Within transition-state theory on r2SCAN+rVV10, the reaction [C6H5N]H* + MoO2Cl2 → [C6H5N]MoO2Cl* + HCl at a full inhibitor layer of aniline (bound by aniline → C6H6N* + H*; 1.4 per nm²), less one molecule per cell, on SiO2 (amorphous, dried, strained exposed Si, 1.4 free OH/nm²) (1.45 nm² periodic slab, gas held at 10 Pa) (remark: not checked against measurements; one patch of a glass that a learned potential made; the slab has a lower form; with estimated vibrations) is found to have a log10 of the net rate per site in s⁻¹ at 250 °C, ignoring competing reactions of -6.2, a log10 of the net rate per site in s⁻¹ at 400 °C, ignoring competing reactions of -4.9 and a log10 of the net rate per site in s⁻¹ at 550 °C, ignoring competing reactions of -4.0.